First-principles data

[PBE] Sn6PbSi3 (space group Cm, #8), -4.5% axial strain along [100] at fixed cross-section: mean density of states in a window of roughly ±0.2 eV centred on EF = 0.040 states/eV per atom
[PBEsol] MnPtNi2 (space group Pmm2), +1% biaxial strain in the (001) plane: mean density of states in a window of roughly ±0.2 eV centred on EF = 1.063 states/eV per atom, average vF = 2.415 10⁵ m/s, spin polarisation of the electronic states near the Fermi level = -18.06 %, highest spin magnetic moment among all atomic sites = 3.492 μ_B, strain-induced change in total energy = 1.990 meV/atom, mean in-plane stress (negative in compression) = 2.846 GPa
[PBEsol] Ta2GaC MAX phase (space group P63/mmc, #194): mean density of states in a window of roughly ±0.2 eV centred on EF = 0.390 states/eV per atom
[TPSS] ordered PdSi0.25Ge0.75 (space group Pm, #6), 10 GPa: mean density of states in a window of roughly ±0.2 eV centred on EF = 0.241 states/eV per atom
[WC] rock-salt TaC: mean density of states in a window of roughly ±0.2 eV centred on EF = 0.314 states/eV per atom, average vF = 9.555 10⁵ m/s
[vdW-DF2] Zr2CoNiIn (space group Cmmm, #65), ε_biax = +0.75% in the (001) plane: mean density of states in a window of roughly ±0.2 eV centred on EF = 0.658 states/eV per atom
[PBEsol] L10 TiGa, ε_biax = +1.6% in the (001) plane: mean density of states in a window of roughly ±0.2 eV centred on EF = 0.718 states/eV per atom, average vF = 4.164 10⁵ m/s, strain-induced change in total energy = 4.796 meV/atom, mean in-plane stress (negative in compression) = 3.092 GPa
[LDA] VS2 (space group P-3m1, #164): mean density of states in a window of roughly ±0.2 eV centred on EF = 0.656 states/eV per atom, average vF = 3.581 10⁵ m/s